DFT results

Task: estimate the r2SCAN result for K2PdF4 [C2/m, No. 12].
Answer: bulk modulus B0 31 GPa

Task: estimate the r²SCAN+rVV10 result for Er2PoS2 [Immm, No. 71].
Answer: E_f -2.03 eV per atom

Task: estimate the HSE06 result for K5BrO6 [C2/m, No. 12].
Answer: calculated electronic band gap 2.50 eV

Task: estimate the r2SCAN result for Mg3Rh4Sn [P4/mmm].
Answer: average Bader volume per Mg atom 5.1 Å3, average Bader volume per Rh atom 22.3 Å3 and average Bader volume per Sn atom 16.1 Å3

Task: estimate the r²SCAN+rVV10 result for Cu2HgSnTe4 [I-42m].
Answer: zz component of the Cu electric-field-gradient tensor in its principal axis system -0.57 ×10²¹ V/m², quadrupole asymmetry parameter for copper 0.00, Cu NQCC (absolute value) 3.05 MHz, highest ν_NQR(Cu) 1.53 MHz, zz component of the Sn electric-field-gradient tensor in its principal axis system -1.69 ×10²¹ V/m² and quadrupole asymmetry parameter for tin 0.00

Q: What does r2SCAN give for Sr3CaMn2O5S2 [I-4m2]?
A: The magnetic moment per atom is 0.00 μB per atom.

Q: What does r²SCAN+rVV10 give for ordered CaTe0.5Se0.5 [P4/mmm, No. 123]?
A: The electron effective mass in the ab plane is 0.31 m₀ and the me* along c is 0.65 m₀.

Task: estimate the r²SCAN + SOC result for Na3BiSc2Se6 [C2/m, No. 12].
Answer: valence-band spin splitting Δv 0.00 meV, valence-band linear Rashba/Dresselhaus spin-splitting coefficient 0.00 eV Å, spin-splitting energy ΔE (CB) 0.00 meV and CB spin-splitting coefficient α 0.00 eV Å

Q: What does r2SCAN give for LaNi5Cu7 [Imm2, No. 44]?
A: The number of electrons in occupied 5d states per La atom is 2.5, the lanthanum 5d band centre (filled states only, Fermi level at zero) is -3.18 eV, the number of electrons in occupied 4f states per La atom is 0.2, the lanthanum 4f band centre (filled states only, Fermi level at zero) is -2.18 eV, the number of electrons in occupied 3d states per Ni atom is 8.9 and the nickel 3d band centre (filled states only, Fermi level at zero) is -1.70 eV.

Q: What does r²SCAN+rVV10 give for C12H12Br2CuN2 [C2/c, No. 15]?
A: The average Bader volume per N atom is 12.9 Å3, the average Bader volume per H atom is 6.1 Å3, the average Bader volume per Cu atom is 11.5 Å3, the average Bader volume per C atom is 9.9 Å3 and the average Bader volume per Br atom is 36.7 Å3.

Q: What does r2SCAN give for Fe2NiAuN [P4/mmm]?
A: The Fe 3d projected DOS at the Fermi level (states/eV per Fe atom) is 0.54, the Ni 3d projected DOS at the Fermi level (states/eV per Ni atom) is 0.47, the Au 5d projected DOS at the Fermi level (states/eV per Au atom) is 0.099 and the N 2p projected DOS at the Fermi level (states/eV per N atom) is 0.077.

Task: estimate the r2SCAN result for SrLaPdAg [Amm2, No. 38].
Answer: C_abs/V of a small sphere in water (400–700 nm) 26 μm²/μm³ and C_abs/V of a small sphere in water (700–1350 nm) 8.6 μm²/μm³